compound	symmetry	theory	shear modulus of elasticity [GPa]	modulus of elasticity [GPa]	Poisson's ratio ν	calculated density [g/cm^3]	bulk modulus −V(∂P/∂V) [GPa]	universal anisotropy index (5G_V/GR + KV/KR − 6)
Y2NiIrGa4	Amm2, orthorhombic	r²SCAN	49.1	128	0.30	8.26	101	1.1
scheelite-type NaTcO4	I41/a	r²SCAN	15.9	41.0	0.29	3.74	32.2	0.11